Calculated properties

ordered Cd0.75Zn0.25O [Pmn21], Cd-site Au (site 1 of 2), 1/12 substitution by r2SCAN => total spin moment ms of the cell 1 Bohr magnetons, max. atomic spin moment ms 0.300 Bohr magnetons
cubic aluminium arsenide, Al-site Ni, 1/16 substitution by PBEsol+SOC (remark: doubtful: the moment doesn't fit the electron count, so bands are partly filled on this k-mesh) => total spin moment ms of the cell 1.882 Bohr magnetons, max. atomic spin moment ms 0.888 Bohr magnetons, magnitude of the largest atomic orbital magnetic moment 0.097 Bohr magnetons
MgCd3HgTe5 [R3m], Te-site Bi (next to 3 Cd and 1 Mg), 1/20 substitution by PBEsol (remark: doubtful: the moment doesn't fit the electron count, so bands are partly filled on this k-mesh) => total spin moment ms of the cell 0.556 Bohr magnetons, max. atomic spin moment ms 0.134 Bohr magnetons
Cd5ZnS6 [P31m], S-site N (site 1 of 3), 1/18 substitution by PBEsol (remark: doubtful) => total spin moment ms of the cell 0.246 Bohr magnetons, max. atomic spin moment ms 0.061 Bohr magnetons
In3Al3B2N8 [Cmm2], In-site Pb (site 2 of 2), 1/6 substitution by LDA (remark: doubtful) => total spin moment ms of the cell 0.490 Bohr magnetons, max. atomic spin moment ms 0.086 Bohr magnetons
MoTlOCl4, O-site P in a sheet, 1/4 substitution by r2SCAN => total spin moment ms of the cell 3 Bohr magnetons, max. atomic spin moment ms 0.475 Bohr magnetons
ZrSn3S8 [P3m1], Sn-site Nb (site 1 of 3), 1/9 substitution by rVV10 (remark: doubtful) => total spin moment ms of the cell 0.249 Bohr magnetons, max. atomic spin moment ms 0.072 Bohr magnetons
CdSb2O6 [P-31m], Sb-site Sn, 1/6 substitution by PBEsol => total spin moment ms of the cell 0.999 Bohr magnetons, max. atomic spin moment ms 0.083 Bohr magnetons
BiTeO4 [C2], Bi-site Ge (site 3 of 3), 1/4 substitution by PBEsol => total spin moment ms of the cell 1 Bohr magnetons, max. atomic spin moment ms 0.184 Bohr magnetons
B4 zinc monoxide, Zn-site Pt, 1/18 substitution by PBEsol+U => total spin moment ms of the cell 2 Bohr magnetons, max. atomic spin moment ms 1.181 Bohr magnetons
Li3BiO4 [P2/c], O-site F (6-fold site), F doping level: 12.5% by r2SCAN+D3(BJ) => total spin moment ms of the cell 0.985 Bohr magnetons, max. atomic spin moment ms 0.235 Bohr magnetons
Zn2SnSiN4 [I-4], Sn-site Bi, 1/5 substitution by LDA => total spin moment ms of the cell 0.926 Bohr magnetons, max. atomic spin moment ms 0.186 Bohr magnetons
Ga4PAsSb2 [Amm2], neutral P self-interstitial, 32-atom simulation cell by r2SCAN+D4 => total spin moment ms of the cell 1 Bohr magnetons, max. atomic spin moment ms 0.220 Bohr magnetons
MgZrTa2O8 [P2], neutral vacancy on the Ta sublattice (site 1 of 2), 24-atom simulation cell by AK13 => total spin moment ms of the cell 4.999 Bohr magnetons, max. atomic spin moment ms 0.984 Bohr magnetons
1T-platinum disulphide, Pt-site Zn, 1/9 substitution by r2SCAN (remark: doubtful: the moment doesn't fit the electron count, so bands are partly filled on this k-mesh) => total spin moment ms of the cell 0.613 Bohr magnetons, max. atomic spin moment ms 0.085 Bohr magnetons
La2NiPtO6 [C2/m], Ni-site Ga, 1/4 substitution by SOGGA (remark: not the ground state) => total spin moment ms of the cell 5 Bohr magnetons, max. atomic spin moment ms 1.310 Bohr magnetons
LiH2AsOF6 [Imma], neutral vacancy on the F sublattice (site 1 of 2), 44-atom simulation cell by OFR2 => total spin moment ms of the cell 1 Bohr magnetons
LaVO4 [P21/c], Gd substituting for V, 1 in 4 by r2SCAN+SOC => total spin moment ms of the cell 4.979 Bohr magnetons, max. atomic spin moment ms 6.583 Bohr magnetons, magnitude of the largest atomic orbital magnetic moment 0.043 Bohr magnetons
Ti3InN [R-3m], Se substituting for N, 1 in 7 by r2SCAN+rVV10 (remark: doubtful: the moment doesn't fit the electron count, so bands are partly filled on this k-mesh) => total spin moment ms of the cell 5.565 Bohr magnetons, max. atomic spin moment ms 0.384 Bohr magnetons
LaAgSeTe [R-3m], Se-site Bi, 1/8 substitution by WC (remark: doubtful: the moment doesn't fit the electron count, so bands are partly filled on this k-mesh) => total spin moment ms of the cell 0.778 Bohr magnetons, max. atomic spin moment ms 0.243 Bohr magnetons
anatase TiO2 [I41/amd], Nb substituting for Ti, under -1% of biaxial strain in the (001) plane, 25% Nb by LDA (remark: doubtful) => total spin moment ms of the cell 0.064 Bohr magnetons, max. atomic spin moment ms 0.018 Bohr magnetons
In3GaSe4 [Cm], Pb substituting for In (site 3 of 3), 1 in 12 by r2SCAN+D3(BJ) (remark: doubtful) => total spin moment ms of the cell 0.111 Bohr magnetons, max. atomic spin moment ms 0.014 Bohr magnetons
MgZn3Se3Te [P3m1], Te-site Bi, 1/4 substitution by GAM (remark: doubtful: the moment doesn't fit the electron count, so bands are partly filled on this k-mesh) => total spin moment ms of the cell 0.559 Bohr magnetons, max. atomic spin moment ms 0.155 Bohr magnetons
Zn6S5Se [C222], Zn-site Ag (next to 4 S), 1/12 substitution by LDA (remark: doubtful) => total spin moment ms of the cell 0.132 Bohr magnetons, max. atomic spin moment ms 0.024 Bohr magnetons
Nb2VO6 [P42/mnm], In substituting for V, 1 in 4 by HSE03 (remark: not the ground state) => total spin moment ms of the cell 9.987 Bohr magnetons, max. atomic spin moment ms 2.186 Bohr magnetons
In3PAs2 [P3m1], neutral vacancy on the As sublattice (site 1 of 4), 48-atom simulation cell by HISS (remark: doubtful) => total spin moment ms of the cell 0.500 Bohr magnetons, max. atomic spin moment ms 0.049 Bohr magnetons
6H-Ba4Ta2O9 [P63/m], Ta-site Sn, 1/4 substitution by TASK => total spin moment ms of the cell 1.007 Bohr magnetons, max. atomic spin moment ms 0.181 Bohr magnetons
Sr3Lu4O9 [R3], Lu-site Er (site 1 of 4), 1/8 substitution by r2SCAN => total spin moment ms of the cell 3 Bohr magnetons, max. atomic spin moment ms 2.924 Bohr magnetons
Cr2Si2O7 [C2/m], Cr-site Zn, 1/6 substitution by GAM (remark: not the ground state) => total spin moment ms of the cell 14 Bohr magnetons, max. atomic spin moment ms 2.951 Bohr magnetons
Ga3AlP3Sb [Amm2], Al-site Ti, 1/4 substitution by PBEsol (remark: doubtful: the moment doesn't fit the electron count, so bands are partly filled on this k-mesh) => total spin moment ms of the cell 0.795 Bohr magnetons, max. atomic spin moment ms 0.494 Bohr magnetons
Cs2Pt3Se4 [Fmmm], Se-site Br, 1/16 substitution by r2SCAN => total spin moment ms of the cell 1 Bohr magnetons, max. atomic spin moment ms 0.198 Bohr magnetons
Ag3VTe4 [Pmn21], Te-site Br (site 3 of 3), 1/16 substitution by PBEsol => total spin moment ms of the cell 1 Bohr magnetons, max. atomic spin moment ms 0.931 Bohr magnetons